r2SCAN run on Sr,Ta:HfO2, orthorhombic Pbcn, 3.12% Sr + 6.25% Ta on cation sites, fully relaxed, single Hf29Ta2SrO64 SQS (remark: not checked against measurements) finished: total energy difference with respect to the polar Pca2_1 polymorph = 13.8 meV per formula unit
PBEsol run on Hf0.25Zr0.75O2 in the tetragonal P42/nmc structure with Ca replacing 3.12% of the cations, charge-balanced by vacancies on 1.56% of the O sites, fully relaxed, single Zr24Hf7CaO63 SQS (remark: the same calculation in r2SCAN+rVV10 missed its lab check) finished: total energy difference with respect to the polar Pca2_1 polymorph = 22.9 meV per formula unit
r2SCAN+rVV10 run on monoclinic (P21/c) Hf0.75Zr0.25O2 with Ge on 6.25% of the cation sites, stress-free, one quasi-random Hf23Zr7Ge2O64 cell (remark: not checked against measurements) finished: total energy difference with respect to the polar Pca2_1 polymorph = -36.7 meV per formula unit
PBEsol run on Si,Ce:Hf0.5Zr0.5O2, orthorhombic Pbcn, 3.12% Si + 3.12% Ce on cation sites, fully relaxed, single Hf15Zr15SiCeO64 SQS (remark: not checked against measurements) finished: total energy difference with respect to the polar Pca2_1 polymorph = 71.1 meV per formula unit
r2SCAN run on HfO2 in the tetragonal P42/nmc structure with Na replacing 6.25% of the cations, charge-balanced by vacancies on 4.69% of the O sites, fully relaxed, single Hf30Na2O61 SQS (remark: the same calculation in r2SCAN+rVV10 missed its lab check; the tetragonal cell is distorted, and is tetragonal only on average) finished: total energy difference with respect to the polar Pca2_1 polymorph = -40.0 meV per formula unit
r2SCAN+rVV10 run on ZrO2:La,Sc (P21/c monoclinic), La on 6.25% and Sc on 6.25% of cation sites, compensating vacancies on 3.12% of O sites, fully relaxed, single Zr28La2Sc2O62 SQS (remark: not checked against measurements; a more distorted form of the stress-free polar phase is lower) finished: total energy difference with respect to the polar Pca2_1 polymorph = -17.9 meV per formula unit
r2SCAN run on antipolar orthorhombic (Pbca) Hf0.25Zr0.75O2 with Ge on 3.12% of the cation sites, stress-free, one quasi-random Zr24Hf7GeO64 cell (remark: not checked against measurements) finished: total energy difference with respect to the polar Pca2_1 polymorph = 5.3 meV per formula unit
r2SCAN run on nonpolar orthorhombic Pbcn HfO2 co-doped with 12.5 cat.% Y and 6.25 cat.% Ti and charge-compensated by vacancies on 3.12% of the oxygen sites, fully relaxed, single Hf26Y4Ti2O62 SQS (remark: not checked against measurements; the polar phase is strongly distorted) finished: total energy difference with respect to the polar Pca2_1 polymorph = 74.2 meV per formula unit